Calculated properties

SrLa2H8 (Immm)
functional: r2SCAN
size of the La NMR quadrupolar coupling CQ: 27.5 MHz
highest La NQR frequency: 5.86 MHz

Nb3V4Sn2 (P-3m1)
functional: r2SCAN
normalized volume derivative of the magnetic moment, (V/M)(dM/dV): 1.98
modulus of hydrostatic compression: 144 GPa

Pd6Cu5S (Immm)
functional: r2SCAN
volume: 13 A^3/atom

KLa2CuS4 (Cmcm)
functional: r2SCAN+rVV10
electron effective mass along [100]: 0.43 m0
me* along b: 0.94 m0
effective electron mass in the c direction: 2.7 m0

Dy2ReB6 (Pbam)
functional: r2SCAN
Im ε_inter at ħω = 0.5 eV: 21
Im ε_inter at ħω = 0.75 eV: 24
Im ε_inter at ħω = 1 eV: 20
Im ε_inter at ħω = 1.25 eV: 16
Im ε_inter at ħω = 1.5 eV: 12
Im ε_inter at ħω = 2 eV: 12

NbV4Sn (F-43m)
functional: r2SCAN
elastic stiffness constant C11: 215 GPa
elastic stiffness constant C12: 147 GPa
elastic stiffness constant C44: 56.8 GPa

alpha-CsReO4 (I41/amd)
functional: r2SCAN
mh (∥ ab): 6.5 m0
hole effective mass along the c axis: 5.3 m0

Na2CdPt2O6 (C2/m)
functional: r2SCAN
volume: 13 A^3/atom